NdIr2Si2 (space group P4/nmm, #129) was studied in r²SCAN, where its colour CIELAB (L*) equals 76, its colour CIELAB (a*) equals -3, its colour CIELAB (b*) equals 7 and its colour CIELAB (C*) equals 7.